First-principles data

r2SCAN gives HfTiMoNi in F-43m a theoretical density of 10.11 g/cc, an average nearest-neighbor distance of 2.729 Å, a lattice parameter a of 6.302 Å and an avg. NN distance at the Ni site (8 neighbors) of 2.729 Å. r2SCAN+rVV10 gives S1 Se4 Te1 Zr3 in Cm, monoclinic a lowest optical-branch frequency at the BZ center (negative for an imaginary mode) of 65.99 cm⁻¹. PBE0 gives bismuth oxyselenide in I4/mmm, tetragonal (under +4.5% shear between [001] and [110]) (remark: without LO-TO splitting) a top zone-centre optical mode of 442 cm⁻¹. rVV10 predicts that Br2 Cl1 Y1 in P1, triclinic (remark: without LO-TO splitting) has a top zone-centre optical mode of 256 cm⁻¹. PET-OMAD-S (machine-learned potential) gives MoRh in P4/mmm a bulk elastic modulus of 264 GPa. SevenNet-0 (machine-learned potential) gives Cd1 In2 La1 Zn1 in I4mm, tetragonal (remark: without LO-TO splitting) a top zone-centre optical mode of 185 cm⁻¹. AM05 gives HfTiAl6 in P4/mmm a cell volume per atom of 16.0 Å³ per atom. r2SCAN gives BSi2P in I-42d (on the lattice of BSi2As) an average nearest-neighbor distance of 2.132 Å and an avg. NN distance at the P site (4 neighbors) of 2.341 Å.